Simulation summary

reaction Ru(acac)2(CO)2(g) + 18 O3(g) → Ru(s) + 12 CO2(g) + 7 H2(g) + 18 O2(g), acac: acetylacetonate | CCSD(T) with measured sublimation enthalpies | heat of reaction at 298 K (ΔH) -64.37 eV
the reaction Mo(C6H6)(CO)3(g) + 6 HCOOH(g) → Mo(s) + 15 CO(g) + 9 H2(g) | ωB97M(2) with measured sublimation enthalpies (remark: the same calculation in ωB97M-V missed its lab check) | heat of reaction at 298 K (ΔH) 10.22 eV